Computed values

At the r2SCAN level, Sr4PoS3 [Pm-3m] shows a bulk modulus of 44 GPa. At the MACE-MPA-0+D3(BJ) (machine-learned potential) level, Bi2Sr2O2Te3 [C2/m] shows a bulk modulus of 35 GPa. At the PET-OMat-S (machine-learned potential) level, GaFeV2 [Ama2] shows a bulk modulus of 169 GPa. At the optPBE-vdW level, LaCN2F [P21/m] shows a bulk modulus of 87 GPa. According to r2SCAN+D3(BJ), Sb2OSTe [C2/m] has a bulk modulus of 26 GPa. At the PBEsol level, Ir6Hf5Mg [Immm] shows a bulk modulus of 200 GPa. At the PBEsol level, Cu2LiNaRb2As2 [Pm] shows a bulk modulus of 21 GPa. At the PBEsol level, Sc3HfC2Sb2 [P3m1] shows a bulk modulus of 115 GPa. At the PBEsol level, CsLuTe2 [P63/mmc] shows a bulk modulus of 30 GPa. At the PET-OMAD-S (machine-learned potential) level, ScIrBi [F-43m] shows a bulk modulus of 114 GPa. At the PET-OMat-S (machine-learned potential) level, NbYSi [I4/mmm] shows a bulk modulus of 102 GPa. According to PET-OMAD-S (machine-learned potential), CdAgCsTe2 [I-4m2] has a bulk modulus of 22 GPa. According to r2SCAN+D3(BJ), HfSe3 [P21/m] has a bulk modulus of 39 GPa. According to PBEsol, Ti2CaN3 [Immm] has a bulk modulus of 180 GPa. At the PBEsol level, fluorite-type RaF2 shows a bulk modulus of 56 GPa. According to r2SCAN, Sn2Ge3C [Cm] has a bulk modulus of 71 GPa. According to r2SCAN, ordered Ta2Se1.5S1.5 [Pm] has a bulk modulus of 83 GPa. At the PBEsol level, GaCoRhFe [F-43m] shows a bulk modulus of 210 GPa. According to r2SCAN, Pt3NiCo2Cr2 [Fmmm] (remark: doubtful: the cell isn't fully relaxed) has a bulk modulus of 102 GPa. According to MACE-MPA-0 (machine-learned potential), MgScPd5Pt [I212121] has a bulk modulus of 128 GPa. According to rigid-ion Morse (force field), Sc4SiGe3O14 [P1] has a bulk modulus of 138 GPa. According to PET-OMat-S (machine-learned potential), Al5P3Sb2 [Imm2] has a bulk modulus of 65 GPa. According to PBEsol, Zn4SeTe2S [Cm] has a bulk modulus of 59 GPa. At the PET-OMat-S (machine-learned potential) level, NiTa3Zr3Ge2 [P-62m] shows a bulk modulus of 154 GPa.